DFT results

rhombohedral B₂Al₃P₅ (R3m, No. 160) by PET-OMat-S (machine-learned potential) -> shear modulus (Hill average) 59.53 GPa, Young's modulus (Hill average) 148.9 GPa, elastic constant C11 170.6 GPa, elastic constant C12 49.56 GPa, elastic constant C13 56.70 GPa, elastic constant C33 243.7 GPa
LuCr2AlO6 (R3), on the lattice of ScCr2AlO6 by r2SCAN -> shear modulus (Hill average) 108.7 GPa, Young's modulus (Hill average) 285.2 GPa, elastic constant C11 408.8 GPa, elastic constant C12 212.7 GPa, elastic constant C13 176.6 GPa, elastic constant C33 338.5 GPa
Nb2Mn3Al (P4/mmm) by PET-OMat-S (machine-learned potential) -> shear modulus (Hill average) 75.61 GPa, Young's modulus (Hill average) 196.5 GPa, elastic constant C11 271.1 GPa, elastic constant C12 104.3 GPa, elastic constant C13 103.0 GPa, elastic constant C33 308.0 GPa
monoclinic Cd₃Zn₃S₂Te₄ (Pm, No. 6) by PET-OMat-S+D3(BJ) (machine-learned potential) -> shear modulus (Hill average) 17.39 GPa, Young's modulus (Hill average) 46.55 GPa, Poisson's ratio (Hill average) 0.338, longitudinal speed of sound in a polycrystal 3.609 km/s, transverse speed of sound in a polycrystal 1.785 km/s, elastic Debye temperature 196.2 K
Sb2SSeTe (C2/m) by PET-OMat-S+D3(BJ) (machine-learned potential) -> shear modulus (Hill average) 15.76 GPa, Young's modulus (Hill average) 40.08 GPa, Poisson's ratio (Hill average) 0.272
orthorhombic CaYIr₂Ga (Imm2, No. 44) by MACE-MPA-0 (machine-learned potential) -> shear modulus (Hill average) 41.44 GPa, Young's modulus (Hill average) 109.9 GPa, Poisson's ratio (Hill average) 0.326, longitudinal speed of sound in a polycrystal 4.125 km/s, transverse speed of sound in a polycrystal 2.095 km/s, elastic Debye temperature 255.4 K
orthorhombic Ni₂CuAl₅ (Imm2, No. 44) by SevenNet-l3i5 (machine-learned potential) -> shear modulus (Hill average) 31.06 GPa, Young's modulus (Hill average) 85.66 GPa, Poisson's ratio (Hill average) 0.379, longitudinal speed of sound in a polycrystal 5.697 km/s, transverse speed of sound in a polycrystal 2.517 km/s, elastic Debye temperature 356.4 K
cubic TlYbBr₃ (Pm3̄m, No. 221) by r2SCAN (remark: 4f levels left out) -> shear modulus (Hill average) 12.86 GPa, Young's modulus (Hill average) 33.36 GPa, elastic constant C11 62.93 GPa, elastic constant C12 9.68 GPa, elastic constant C44 7.52 GPa
D022 VPt3 (I4/mmm) by PET-OMat-S (machine-learned potential) -> shear modulus (Hill average) 96.64 GPa, Young's modulus (Hill average) 255.6 GPa, elastic constant C11 317.3 GPa, elastic constant C12 211.2 GPa, elastic constant C13 195.2 GPa, elastic constant C33 322.9 GPa
monoclinic Sc₅HfN₆ (C2/m, No. 12) by PET-OMAD-S (machine-learned potential) -> shear modulus (Hill average) 173.0 GPa, Young's modulus (Hill average) 402.7 GPa, Poisson's ratio (Hill average) 0.164, longitudinal speed of sound in a polycrystal 8.432 km/s, transverse speed of sound in a polycrystal 5.347 km/s, elastic Debye temperature 783.9 K
vacancy-ordered double perovskite cesium tellurium chloride by r2SCAN -> shear modulus (Hill average) 6.86 GPa, Young's modulus (Hill average) 17.36 GPa, elastic constant C11 19.41 GPa, elastic constant C12 8.78 GPa, elastic constant C44 8.14 GPa
orthorhombic MnAu₂Al (Pmmm, No. 47) by MACE-MPA-0 (machine-learned potential) (remark: doubtful: it relaxed to a cell whose proportions differ from the given one's by over 8%) -> shear modulus (Hill average) 31.25 GPa, Young's modulus (Hill average) 86.53 GPa, highest zone-centre vibration of the computed cell 212.0 cm⁻¹, Poisson's ratio (Hill average) 0.385, longitudinal speed of sound in a polycrystal 3.721 km/s, transverse speed of sound in a polycrystal 1.611 km/s